Formula  Method  Energy difference ΔE with respect to the starting configuration [eV]
GaN: GaN with 2 N added, in charge state +1, structure 2c4e7c  Ours   (PBEsol)  -0.53
Si: the Si(001) surface with 1 C, 1 O and 1 H added, structure a9891e  DFT (r2SCAN)  -1.28
SiO2: α-quartz with 2 N and 1 O added, structure f19abd  DFT (r2SCAN)  -1.50
Ge: germanium with 1 O, 2 P and 1 H added, and 2 Ge removed, in charge state +1, structure 00e18d  Ours   (PBEsol)  0.59
SiC: 4H-SiC with 2 N and 1 O added, and 1 C and 1 Si removed, in charge state −1, structure 19a631  Ours   (PBEsol)  -2.64
HfO2 defect structure 485142 (monoclinic, atoms added: 1 C + 2 F)  DFT (r2SCAN)  -3.17
In2O3: In2O3 with 2 Sn added and 3 In removed, in charge state −1, structure fdb4d9  Ours   (PBEsol)  -0.27
Al2O3: α-Al2O3 with 2 N added and 1 O removed, in charge state −2, structure f4bc73  Ours   (PBEsol)  -1.92
CdTe: CdTe with 1 In and 1 P added, and 1 Cd and 2 Te removed, in charge state −2, structure c196c7  DFT (r2SCAN)  -0.44